First-principles data

HN(CH₃)₂ adsorbate on Mo₃Si(110), Si-terminated / rev-vdW-DF2 / ZPE change on adsorption 0.08 eV / net QTAIM charge on the adsorbate 0.05 e / Δφ on adsorption at 1.35 nm² per adsorbate -0.68 eV / highest harmonic vibrational frequency of the adsorbate 3328 cm-1
CH₃C(CH₂)NC(CH₃)NC(CH₃)CH₃ adsorbed on δ-Ni₂Si(100) (b < a < c setting) with Ni termination / rev-vdW-DF2 / ZPE change on adsorption 0.03 eV / net QTAIM charge on the adsorbate -0.94 e / Δφ on adsorption at 1.57 nm² per adsorbate -0.88 eV / highest harmonic vibrational frequency of the adsorbate 3113 cm-1
Al(N(CH3)2)2(dmap) adsorbed on Al/Ni-terminated NiAl(110), dmap: 1-dimethylamino-2-propoxide / rev-vdW-DF2 / ZPE change on adsorption 0.06 eV / net QTAIM charge on the adsorbate -0.40 e / Δφ on adsorption at 1.64 nm² per adsorbate -1.14 eV / highest harmonic vibrational frequency of the adsorbate 3043 cm-1
MoO₂Br₂(ads) on Si-terminated MoSi₂(112), tetragonal phase / rev-vdW-DF2 (remark: some starts fell apart, so it may be short-lived) / ZPE change on adsorption 0.02 eV / net QTAIM charge on the adsorbate -1.99 e / Δφ on adsorption at 1.24 nm² per adsorbate 0.59 eV / highest harmonic vibrational frequency of the adsorbate 650 cm-1
PF₃ adsorbate on CoSi₂(111), Si-terminated / rev-vdW-DF2 / ZPE change on adsorption 0.06 eV / net QTAIM charge on the adsorbate -0.12 e / Δφ on adsorption at 1.12 nm² per adsorbate 0.09 eV / highest harmonic vibrational frequency of the adsorbate 810 cm-1
CO₂* on Ni/Si-terminated NiSi(111) / rev-vdW-DF2 / ZPE change on adsorption 0 eV / net QTAIM charge on the adsorbate -1.43 e / Δφ on adsorption at 1.16 nm² per adsorbate 0.63 eV / highest harmonic vibrational frequency of the adsorbate 1700 cm-1
BHF₂ on Mo(111) / rev-vdW-DF2 / ZPE change on adsorption -0.03 eV / net QTAIM charge on the adsorbate -0.82 e / Δφ on adsorption at 1.2 nm² per adsorbate 0.23 eV / highest harmonic vibrational frequency of the adsorbate 1806 cm-1
Ru(dmbd)(CO)3 adsorbed on Ru(0001), dmbd: 2,3-dimethylbutadiene / rev-vdW-DF2 (remark: a ligand is bound by another atom than usual; some starts fell apart, so it may be short-lived) / ZPE change on adsorption -0.09 eV / net QTAIM charge on the adsorbate -1.08 e / Δφ on adsorption at 1.59 nm² per adsorbate -0.38 eV / highest harmonic vibrational frequency of the adsorbate 3132 cm-1
SiH3F adsorbed on Si-terminated C49-TiSi2(021) (axes a < c < b) / rev-vdW-DF2 / ZPE change on adsorption 0.02 eV / net QTAIM charge on the adsorbate -0.14 e / Δφ on adsorption at 1.36 nm² per adsorbate 0.17 eV / highest harmonic vibrational frequency of the adsorbate 2203 cm-1
H2 adsorbed on Al-terminated RuAl(100) / rev-vdW-DF2 / ZPE change on adsorption 0.03 eV / net QTAIM charge on the adsorbate -0.02 e / Δφ on adsorption at 1.07 nm² per adsorbate -0.01 eV / highest harmonic vibrational frequency of the adsorbate 4250 cm-1
adsorbed [Al(CH₃CH(CH₂)CH₃)2(acac)] on the aluminum/iridium-terminated (110) surface of IrAl, acac: acetylacetonate / rev-vdW-DF2 / ZPE change on adsorption -0.05 eV / net QTAIM charge on the adsorbate -1.13 e / Δφ on adsorption at 1.79 nm² per adsorbate -0.56 eV / highest harmonic vibrational frequency of the adsorbate 3029 cm-1
Co(acac)3 adsorbed on Al/Co-terminated CoAl(110), acac: acetylacetonate / rev-vdW-DF2 / ZPE change on adsorption -0.08 eV / net QTAIM charge on the adsorbate -1.98 e / Δφ on adsorption at 1.6 nm² per adsorbate -1.45 eV / highest harmonic vibrational frequency of the adsorbate 3116 cm-1
SiCl4 adsorbed on Ir(111) / rev-vdW-DF2 / ZPE change on adsorption 0.02 eV / net QTAIM charge on the adsorbate 0.01 e / Δφ on adsorption at 1.03 nm² per adsorbate -0.46 eV / highest harmonic vibrational frequency of the adsorbate 594 cm-1
CH₃CH(CH₃)NHCCH* on Co/Si-terminated CoSi(100) / rev-vdW-DF2 / ZPE change on adsorption 0.09 eV / net QTAIM charge on the adsorbate -0.61 e / Δφ on adsorption at 1.17 nm² per adsorbate -1.07 eV / highest harmonic vibrational frequency of the adsorbate 3328 cm-1
adsorbed TaBr₃ on ε-TaN(101̄1) (N termination) / rev-vdW-DF2 / ZPE change on adsorption 0.03 eV / net QTAIM charge on the adsorbate -0.23 e / Δφ on adsorption at 1.12 nm² per adsorbate -0.10 eV / highest harmonic vibrational frequency of the adsorbate 199 cm-1
SiFI₃(ads) on IrSi(011) (b < a < c setting) with outermost Si layer / rev-vdW-DF2 (remark: some starts fell apart, so it may be short-lived) / ZPE change on adsorption 0.01 eV / net QTAIM charge on the adsorbate 0.10 e / Δφ on adsorption at 1.57 nm² per adsorbate -0.25 eV / highest harmonic vibrational frequency of the adsorbate 850 cm-1
CH₃CH₂CH₂CH₃(ads) on Si-terminated WSi₂(112), tetragonal phase / rev-vdW-DF2 / ZPE change on adsorption 0 eV / net QTAIM charge on the adsorbate -0.04 e / Δφ on adsorption at 1.24 nm² per adsorbate -0.14 eV / highest harmonic vibrational frequency of the adsorbate 3000 cm-1
HF adsorbed on Pt(111) / rev-vdW-DF2 / ZPE change on adsorption 0.01 eV / net QTAIM charge on the adsorbate -0.06 e / Δφ on adsorption at 1.29 nm² per adsorbate 0.50 eV / highest harmonic vibrational frequency of the adsorbate 3623 cm-1
MoO₂Cl₂ adsorbate on Mo₅Si₃(110), Si-terminated / rev-vdW-DF2 / ZPE change on adsorption 0.03 eV / net QTAIM charge on the adsorbate -2.59 e / Δφ on adsorption at 1.01 nm² per adsorbate 0.18 eV / highest harmonic vibrational frequency of the adsorbate 653 cm-1
adsorbed NO on the Al-terminated γ-TiAl(110) surface / rev-vdW-DF2 / ZPE change on adsorption 0.05 eV / net QTAIM charge on the adsorbate -2.10 e / Δφ on adsorption at 1.37 nm² per adsorbate -0.03 eV / highest harmonic vibrational frequency of the adsorbate 801 cm-1
cyclo[CH2CH2CH2CH2CH2] adsorbed on Rh(111) / rev-vdW-DF2 / ZPE change on adsorption -0.07 eV / net QTAIM charge on the adsorbate 0.03 e / Δφ on adsorption at 1.01 nm² per adsorbate -0.68 eV / highest harmonic vibrational frequency of the adsorbate 2995 cm-1
Cu(hfac)(vtms) adsorbed on Cu(111), hfac: hexafluoroacetylacetonate, vtms: vinyltrimethylsilane, SiC5H12 / rev-vdW-DF2 / ZPE change on adsorption -0.04 eV / net QTAIM charge on the adsorbate -0.30 e / Δφ on adsorption at 1.41 nm² per adsorbate -0.18 eV / highest harmonic vibrational frequency of the adsorbate 3129 cm-1
CH₃C(CH₃)O* on Si/Ti-terminated Ti₅Si₃(0001) / rev-vdW-DF2 (remark: the program warned about an electronic state) / ZPE change on adsorption 0.02 eV / net QTAIM charge on the adsorbate -1.08 e / Δφ on adsorption at 1.44 nm² per adsorbate -0.24 eV / highest harmonic vibrational frequency of the adsorbate 3003 cm-1
AlH₂Br adsorbate on Al₃Ta(110), Al-terminated / rev-vdW-DF2 / ZPE change on adsorption 0.07 eV / net QTAIM charge on the adsorbate -0.94 e / Δφ on adsorption at 1.4 nm² per adsorbate 0.41 eV / highest harmonic vibrational frequency of the adsorbate 1280 cm-1